Formula & Space group & Theory & Calculated band gap [eV] \\
\hline
CoNiF$_4$ & Cmmm & HSE06 hybrid DFT & 4.84 \\
SnSb$_3$Se$_6$ & P2$_1$/m & HSE06 hybrid DFT & 0.00 \\
IrRhSi & F$\bar{4}$3m & HSE06 hybrid DFT & 0.00 \\
InGeTe3 & R-3 & HSE06 hybrid DFT & 1.15 \\
GaRb$_2$CsAs$_2$ & Ibam & HSE06 hybrid DFT & 1.00 \\
AlYS$_3$ & R$\bar{3}$ & HSE06 hybrid DFT & 2.97 \\
Mn$_2$K$_3$I$_2$Cl$_5$ & I4/mmm & HSE06 hybrid DFT & 4.85 \\
Ga$_2$Ge$_2$O$_7$ & C2/m & GW (G0W0@r2SCAN) & 5.31 \\